We ran DFT-r2SCAN on a (10-11)-oriented Ag3BiS3 surface (R3c) and found that its surface energy is 0.30 J/m2.

We ran DFT-r2SCAN on MgRuGa2 (P21/c) and found that its net magnetic moment is 0.00 μB/atom.

We ran DFT-r2SCAN on a (1 0 2)-oriented WNiPd surface (Pmmn) (spin-unpolarized) and found that its surface energy is 2.36 J/m2.

When a (1 0 0)-oriented Rb2WS4 surface (C2/m) (against: water) is calculated with HSE06, as a correction to r²SCAN+rVV10, the ionisation energy by HSE06 is 5.24 eV and the electron affinity by HSE06 is 2.52 eV.

We ran r²SCAN, for its lowest face on WMo2Ni3Pd3 (Pmmn) and found that its surface energy is 2.11 J/m² and its work function is 4.99 eV.

When K2BiNbO6 (R3) is calculated with DFT-r2SCAN, the formation energy is -1.98 eV/atom.

We ran DFT-r2SCAN on CaPdO3 (P21/m) and found that its formation energy is -1.70 eV/atom.

We ran r²SCAN+rVV10 on RaNiC2 (P4/nmm) and found that its formation energy is -0.04 eV/atom.